Simulation summary

Compound & Symmetry & Theory & Remark & Mixing energy relative to BaTiTe$_3$ and SrTiTe$_3$ in the P63/mmc structure [meV per atom] \\
\hline
ordered Ba$_{0.5}$Sr$_{0.5}$TiTe$_3$ & P$\bar{6}$m2 & LAK & doubtful: it includes the strain energy of another functional's geometry & 0.995 \\